Calculated properties

Formula & Space group & Case & Functional & Remark & Result \\
\hline
ordered PbHf0.5Ti0.5S3 & Amm2 & - & PET-OMat-S (machine-learned potential) & - & average volume per atom 24.7 A^3/atom \\
vanadium aluminum telluride V4AlTe8 & F-43m & - & r²SCAN & doubtful: it includes the strain energy of another functional's geometry & formation energy from the elements -0.56 eV per atom \\
MgFeO2 & Pmmm & +1% biaxial strain in the (001) plane, other dimensions held & r²SCAN & - & net magnetic moment μ 0.00 μB/atom \\
Ta3WS3Se5 & Pm & - & PBE+D3(BJ) & - & average volume per atom 20.1 A^3/atom \\